Computed values

| formula | symmetry | method | net moment [μB/atom] |
|---|---|---|---|
| triclinic WMoOBr7 | P1, triclinic | r2SCAN+rVV10 | 0.00 |